Bi2(SeO3)3 in P2_1/c
functional: derived from HSE06, and from the study of self-trapping (r²SCAN, with the carrier's self-interaction removed), with any spin-orbit correction
calculated electron polaron level relative to the valence band maximum, with any spin-orbit correction to Eg: 0.69 eV

PbZrO3 in Pbam
functional: r²SCAN
enthalpy of formation: -2.71 eV atom⁻¹

Tb2Co2Al in Immm, (001) slab
functional: r²SCAN
r2SCAN-calculated energy of nondissociative adsorption of N2: -1.28 eV

ZnCN2 in I-42d, S_i center
functional: the study of a defect (r²SCAN, against HSE06's band edges)
ΔHf of the defect at EF = E_VBM + Eg/2 in its most favorable growth limit: 4.40 eV
ΔEf of the interstitial (EF at mid-gap, μ of the pure element): 2.43 eV

Ni3Se8 in R-3
functional: OFR2
density: 6.60 g cm⁻³
DOS(EF): 0.54 per eV per atom

ScMg2Ag in Cmcm
functional: r²SCAN
average volume per atom: 21.1 Å³ per atom

MoBrCl3 in P-1
functional: r²SCAN+U+rVV10
shear modulus of elasticity: 9 GPa
modulus of elasticity: 23 GPa

chalcopyrite LiGaTe2 in I-42d, (110) slab, atoms: as cut
functional: r²SCAN+rVV10
depth of the valence band maximum below the vacuum level in semilocal DFT: 5.33 eV
semilocal EA: 3.31 eV